Simulation summary

We ran the study of a defect (r2SCAN, against HSE06's band edges) on interstitial C in AgInS2 (space group Pna21) and found that its defect formation energy E_f (EF at midgap, most favorable chemical potentials) is 3.76 eV and its energy to form the interstitial from its elemental reservoir at a mid-gap Fermi level is 3.76 eV.